DFT results

Li2Pt7Pd7 (C2) | DFT-PBEsol | ΔH_f -0.22 eV/atom
Ag2SnBr6 (Fm-3m) | DFT-PBEsol | ΔH_f -0.31 eV/atom
Cd3Zn3S5Se (Pmm2) | DFT-PBEsol | ΔH_f -0.51 eV/atom
CoZn2O3 (Cmc2_1, No. 36), FM spin arrangement | DFT-PBE | ΔH_f -1.17 eV/atom